r2SCAN gives Li2AgBi in F-43m, #216 a total magnetic moment per atom of 0.00 μB/atom.

HSE06 predicts that CsTbS2 in R-3m, #166 (remark: 4f levels left out) has a theoretical band gap of 2.94 eV.

r2SCAN+U predicts that KU2O6 in Fm-3m, #225 (remark: the magnetic order is undecided) has a maximum on-site magnetic moment of 0.91 μB, a spontaneous magnetization of 0.08 T and an energy of the lowest non-ferromagnetic order relative to the ferromagnetic state of 0.0 meV per magnetic atom.

PBE gives TiV12 in I4/m, #87 a V/N of 13.7 Å3/atom.

r2SCAN+rVV10 gives Na2ZrSe3 in C2/m, #12 a total magnetic moment per atom of 0.00 μB/atom.

r2SCAN gives FeSb in Pnma (no spin) a heat of formation of 0.39 eV per atom. As measured, FeSb (P63/mmc) has a formation enthalpy of -10 kJ/mol.

HSE06 gives PbO in R3m, #160 a theoretical band gap of 0.88 eV. In the lab, PbO (phase not stated) shows a band gap of 2.8 eV.

r2SCAN predicts that Cs2SrMgH6 in Fm-3m, #225 has a crystallographic density Dx of 3.49 g/cc, an energy relative to the most stable decomposition products of 32 meV atom⁻¹ and a cohesion energy of 2.29 eV per atom.